First-principles data

| Formula | Symmetry | Functional | Result | expt. |
|---|---|---|---|---|
| Nb4SbS8 | Pmma | r²SCAN+rVV10 | mass density 4.69 g/cc; cohesive energy 5.35 eV atom⁻¹; electronic density of states at the Fermi level N(E_F) 0.251 per eV per atom | - |
| TiNaSe2 | R-3m | DFT-r2SCAN | mass density 4.48 g/cc; energy above the convex hull of competing phases -34 meV per atom; cohesive energy 4.10 eV atom⁻¹; electronic density of states at the Fermi level N(E_F) 0.29 per eV per atom | - |
| MgGe2Se5 | C2/m | r²SCAN+rVV10 | mass density 4.66 g/cc; energy above the convex hull of competing phases 69 meV per atom; cohesive energy 3.47 eV atom⁻¹ | - |
| sodium niobate | Fd-3m | DFT-r2SCAN | mass density 3.86 g/cc; energy above the convex hull of competing phases 118 meV per atom; cohesive energy 5.83 eV atom⁻¹ | NaNbO3 (orthorhombic, Pbcm): density 4.55 g/cm³ |
| Ga2GeTe4 | P-3m1 | r²SCAN+rVV10 | mass density 5.55 g/cc; energy above the convex hull of competing phases 60 meV per atom; cohesive energy 3.11 eV atom⁻¹ | - |
| manganese tetraboride | Pnnm | DFT-r2SCAN | mass density 4.53 g/cc; energy above the convex hull of competing phases -34 meV per atom; cohesive energy 5.83 eV atom⁻¹; electronic density of states at the Fermi level N(E_F) 0.05 per eV per atom | MnB4 (C2/m): density 4.45 g/cm³ (X-ray density) |
| YRh2Pt4AuAl4 | I4/mmm | DFT-r2SCAN | mass density 12.58 g/cc; cohesive energy 5.71 eV atom⁻¹; electronic density of states at the Fermi level N(E_F) 0.232 per eV per atom | - |
| WNi3 | I4/mmm | DFT-r2SCAN | mass density 12.90 g/cc; cohesive energy 5.52 eV atom⁻¹; electronic density of states at the Fermi level N(E_F) 0.678 per eV per atom | - |
| W19MoSi4 | P4/mmm | DFT-PBEsol | mass density 16.97 g/cc; energy above the convex hull of competing phases 2 meV per atom; electronic density of states at the Fermi level N(E_F) 0.34 per eV per atom | - |
| SnS3 | P21212 | r²SCAN+rVV10 | mass density 3.83 g/cc; cohesive energy 3.31 eV atom⁻¹ | - |
| HgAuCs | Pnma | DFT-r2SCAN | mass density 7.54 g/cc; energy above the convex hull of competing phases 54 meV per atom; cohesive energy 1.79 eV atom⁻¹ | - |
| OsFeO4 | P2/c | DFT-r2SCAN | mass density 7.23 g/cc; energy above the convex hull of competing phases 96 meV per atom; cohesive energy 5.30 eV atom⁻¹ | - |